## K2TaSbO6 (#225), temperature: 300, grain: 20
GGA-PBEsol results
maximum directional κ_lat at T = 300 K from the phonon BTE with PBEsol force constants: 15.97 W m-1 K-1
average κL at 300 K without isotope scattering (PBEsol, phonon BTE): 16.09 W m-1 K-1
PBEsol-BTE ratio of four-phonon to total scattering for heat-transporting modes at T = 300 K: 10 %
PBEsol BTE phonon MFP at 50% thermal conductivity accumulation at 300 K: 35.8 nm

## SmThN2Br (#156), temperature: 300
GGA-PBEsol results
maximum directional κ_lat at T = 300 K from the phonon BTE with PBEsol force constants: 10.19 W m-1 K-1
average κL at 300 K without isotope scattering (PBEsol, phonon BTE): 7.61 W m-1 K-1
PBEsol-BTE ratio of four-phonon to total scattering for heat-transporting modes at T = 300 K: 12 %
PBEsol BTE phonon MFP at 50% thermal conductivity accumulation at 300 K: 34.6 nm

## LiNbO3-type MgTiO3, temperature: 300
GGA-PBEsol results
maximum directional κ_lat at T = 300 K from the phonon BTE with PBEsol force constants: 11.39 W m-1 K-1
smallest principal value of the PBEsol BTE lattice thermal conductivity tensor at 300 K: 10.92 W m-1 K-1
ratio of highest to lowest directional lattice thermal conductivity at 300 K from the Boltzmann transport equation with PBEsol: 1.04
average κL at 300 K without isotope scattering (PBEsol, phonon BTE): 11.36 W m-1 K-1
mean frequency-normalised phonon broadening at 300 K from Boltzmann transport with the PBEsol functional: 1.5 %
fraction of lattice thermal conductivity due to wave-like tunneling at 300 K from the Boltzmann transport equation with PBEsol: 5 %

## BePdF4 (I-4), temperature: 300
GGA-PBEsol results
maximum directional κ_lat at T = 300 K from the phonon BTE with PBEsol force constants: 9.49 W m-1 K-1
smallest principal value of the PBEsol BTE lattice thermal conductivity tensor at 300 K: 2.33 W m-1 K-1
ratio of highest to lowest directional lattice thermal conductivity at 300 K from the Boltzmann transport equation with PBEsol: 4.07
average κL at 300 K without isotope scattering (PBEsol, phonon BTE): 7.15 W m-1 K-1
mean frequency-normalised phonon broadening at 300 K from Boltzmann transport with the PBEsol functional: 2.0 %
fraction of lattice thermal conductivity due to wave-like tunneling at 300 K from the Boltzmann transport equation with PBEsol: 2 %

## Ba2CaWO6 (I4/m), temperature: 300
GGA-PBEsol results
maximum directional κ_lat at T = 300 K from the phonon BTE with PBEsol force constants: 1.18 W m-1 K-1
smallest principal value of the PBEsol BTE lattice thermal conductivity tensor at 300 K: 1.14 W m-1 K-1
ratio of highest to lowest directional lattice thermal conductivity at 300 K from the Boltzmann transport equation with PBEsol: 1.04
average κL at 300 K without isotope scattering (PBEsol, phonon BTE): 1.16 W m-1 K-1
mean frequency-normalised phonon broadening at 300 K from Boltzmann transport with the PBEsol functional: 6.4 %
fraction of lattice thermal conductivity due to wave-like tunneling at 300 K from the Boltzmann transport equation with PBEsol: 31 %

## ordered NaBeAs0.5P0.5 (#187), temperature: 300
GGA-PBEsol results
maximum directional κ_lat at T = 300 K from the phonon BTE with PBEsol force constants: 12.81 W m-1 K-1
average κL at 300 K without isotope scattering (PBEsol, phonon BTE): 9.15 W m-1 K-1
PBEsol-BTE ratio of four-phonon to total scattering for heat-transporting modes at T = 300 K: 23 %
PBEsol BTE phonon MFP at 50% thermal conductivity accumulation at 300 K: 19.2 nm

## BeO (F-43m), temperature: 300
GGA-PBEsol results
maximum directional κ_lat at T = 300 K from the phonon BTE with PBEsol force constants: 426.17 W m-1 K-1
average κL at 300 K without isotope scattering (PBEsol, phonon BTE): 434.37 W m-1 K-1
PBEsol-BTE ratio of four-phonon to total scattering for heat-transporting modes at T = 300 K: 5 %
PBEsol BTE phonon MFP at 50% thermal conductivity accumulation at 300 K: 106.1 nm
κL along a at 300 K (PBEsol, phonon BTE): 426.17 W m-1 K-1
lattice thermal conductivity along the b axis at 300 K from the Boltzmann transport equation with PBEsol: 426.17 W m-1 K-1
measured: BeO (bromellite, P63mc): thermal conductivity 370 W/(m K) (in the basal plane)

## La2CoGaO6 (R-3), temperature: 300
GGA-PBEsol results
maximum directional κ_lat at T = 300 K from the phonon BTE with PBEsol force constants: 2.37 W m-1 K-1
smallest principal value of the PBEsol BTE lattice thermal conductivity tensor at 300 K: 1.90 W m-1 K-1
ratio of highest to lowest directional lattice thermal conductivity at 300 K from the Boltzmann transport equation with PBEsol: 1.25
average κL at 300 K without isotope scattering (PBEsol, phonon BTE): 2.06 W m-1 K-1
average relative phonon linewidth at 300 K (PBEsol): 4.3 %
fraction of lattice thermal conductivity due to wave-like tunneling at 300 K from the Boltzmann transport equation with PBEsol: 23 %

## rhombohedral CaUO4, temperature: 300
GGA-PBEsol results
maximum directional κ_lat at T = 300 K from the phonon BTE with PBEsol force constants: 10.98 W m-1 K-1
smallest principal value of the PBEsol BTE lattice thermal conductivity tensor at 300 K: 7.32 W m-1 K-1
ratio of highest to lowest directional lattice thermal conductivity at 300 K from the Boltzmann transport equation with PBEsol: 1.50
average κL at 300 K without isotope scattering (PBEsol, phonon BTE): 9.79 W m-1 K-1
mean frequency-normalised phonon broadening at 300 K from Boltzmann transport with the PBEsol functional: 1.9 %
PBEsol BTE phonon MFP at 50% thermal conductivity accumulation at 300 K: 20.3 nm

## ordered Ge0.25Si0.75 (#122), temperature: 300
GGA-PBEsol results
maximum directional κ_lat at T = 300 K from the phonon BTE with PBEsol force constants: 59.59 W m-1 K-1
smallest principal value of the PBEsol BTE lattice thermal conductivity tensor at 300 K: 54.54 W m-1 K-1
ratio of highest to lowest directional lattice thermal conductivity at 300 K from the Boltzmann transport equation with PBEsol: 1.09
average κL at 300 K without isotope scattering (PBEsol, phonon BTE): 62.24 W m-1 K-1
mean frequency-normalised phonon broadening at 300 K from Boltzmann transport with the PBEsol functional: 0.4 %
PBEsol BTE phonon MFP at 50% thermal conductivity accumulation at 300 K: 1126.3 nm

## CsScO2 (#33), temperature: 300
GGA-PBEsol results
maximum directional κ_lat at T = 300 K from the phonon BTE with PBEsol force constants: 1.27 W m-1 K-1
average κL at 300 K without isotope scattering (PBEsol, phonon BTE): 1.17 W m-1 K-1
PBEsol-BTE ratio of four-phonon to total scattering for heat-transporting modes at T = 300 K: 22 %
PBEsol BTE phonon MFP at 50% thermal conductivity accumulation at 300 K: 1.3 nm

## BaS2 (#15), temperature: 300
GGA-PBEsol results
maximum directional κ_lat at T = 300 K from the phonon BTE with PBEsol force constants: 2.69 W m-1 K-1
average κL at 300 K without isotope scattering (PBEsol, phonon BTE): 2.46 W m-1 K-1
PBEsol-BTE ratio of four-phonon to total scattering for heat-transporting modes at T = 300 K: 12 %
PBEsol BTE phonon MFP at 50% thermal conductivity accumulation at 300 K: 18.8 nm

## PtGeS (#31), temperature: 300
GGA-PBEsol results
maximum directional κ_lat at T = 300 K from the phonon BTE with PBEsol force constants: 39.21 W m-1 K-1
smallest principal value of the PBEsol BTE lattice thermal conductivity tensor at 300 K: 27.32 W m-1 K-1
ratio of highest to lowest directional lattice thermal conductivity at 300 K from the Boltzmann transport equation with PBEsol: 1.44
average κL at 300 K without isotope scattering (PBEsol, phonon BTE): 33.35 W m-1 K-1
mean frequency-normalised phonon broadening at 300 K from Boltzmann transport with the PBEsol functional: 0.3 %
PBEsol BTE phonon MFP at 50% thermal conductivity accumulation at 300 K: 149.6 nm

## sphalerite-type CdSe, temperature: 300, grain: 50
GGA-PBEsol results
maximum directional κ_lat at T = 300 K from the phonon BTE with PBEsol force constants: 8.17 W m-1 K-1
average κL at 300 K without isotope scattering (PBEsol, phonon BTE): 8.46 W m-1 K-1
PBEsol-BTE ratio of four-phonon to total scattering for heat-transporting modes at T = 300 K: 44 %
PBEsol BTE phonon MFP at 50% thermal conductivity accumulation at 300 K: 179.5 nm